Simulation summary

With r²SCAN+rVV10 on r²SCAN geometries, we obtain for the recoil ejection of SiCl from the surface of H-terminated Si(111) (one H per surface Si) after addition of 0.9 HCl per nm² (kick along the outward normal to the group SiCl as a whole, which has 3 Si-Si bonds to the surface and whose Si lies 2.24 Å below the highest atom, 1.15 nm² cell at 0 K) (remark: the same calculation in r2SCAN missed its lab check on differences between elements' cohesive energies) a frozen-atom removal energy (to take neutral SiCl far away with every atom frozen) of 6.54 eV.